Crystal	Space group	Method	Result
orthorhombic Cd₃BeO₄	Pnma	r2SCAN	magnetization M 0.00 μ_B/atom
tetragonal Ba₂Sc₂O₅(102) surface	P4/mmm	PBEsol	VBM depth below vacuum 4.54 eV
trigonal PbTiI₆	P3̄m1	r2SCAN	ion-clamped dielectric constant (r²SCAN) 4.41
monoclinic Zn₂Ga₄Se₅S₃	P2₁	r²SCAN+rVV10	calculated direct band gap 1.85 eV
cubic WMnFeAl	F4̄3m	r2SCAN	formation energy -0.09 eV/atom
triclinic SbTe₂F₆	P1̄	HSE06	calculated direct band gap 1.54 eV
monoclinic LiGdSi₂N₄	Pc	r2SCAN	theoretical density 4.99 g/cm³; energy relative to the most stable decomposition products 29 meV/atom; cohesive energy 5.67 eV/atom
Sc2Ta3Hg2C4	P-3m1	r2SCAN	formation energy -0.68 eV/atom
tetragonal ZrTaSi(001) surface	I4/mmm	r2SCAN	γ_surf 1.87 J m⁻²
triclinic BaSr₂Ge₃O₉	P1̄	r2SCAN	formation energy -2.52 eV/atom
LuIn3O6	P1	r2SCAN	formation energy -2.34 eV/atom
pilsenite (Bi₄Te₃)	-	r²SCAN+D4	area-weighted mean surface energy from the Wulff construction 0.31 J m⁻²; dominant facet family's share of the equilibrium crystal shape (ECS) area 45 %; flatness of the equilibrium crystal habit 2.24; Wulff shape elongation 1; sphericity (Wulff construction) 0.82; formation energy at a particle size of 5 nm -0.102 eV/atom